Simulation summary

We ran PW91 on BaZnOSe in Pm (+3% biaxial strain in the (001) plane, other dimensions held) and found that its theoretical band gap is 1.22 eV. When ZnHgS2 in P3m1 is calculated with DFT-PBE, the density is 5.851 g/cm³, the mean distance to the nearest neighbour is 2.419 Å, the lattice constant a is 4.022 Å, the lattice constant c is 6.686 Å and the mean distance from the Zn site to its 4 nearest neighbours is 2.407 Å.